Simulation summary

RbCdClBr2 (P21/m), +0.75% biaxial strain in the (001) plane | DFT (r2SCAN) (remark: without LO-TO splitting) | maximum zone-center phonon frequency (no LO-TO splitting) 256 1/cm
CaAl2O4 (P21/m), -1.6% biaxial strain in the (001) plane | SevenNet-0 (machine-learned potential) (remark: without LO-TO splitting) | maximum zone-center phonon frequency (no LO-TO splitting) 739 1/cm
SnCa3F2 (Cmcm), -0.8% isotropic strain within the (001) plane | WC | mean atomic volume 22 A^3/atom
Sr2Ta2O7 (Cmcm), at 20 GPa | DFT (r2SCAN) | lowest q = 0 optical phonon frequency ν_opt (minus sign if imaginary) -121.7 1/cm | direction-averaged optical dielectric constant 4.318 | static refractive index n(0) averaged over directions 2.078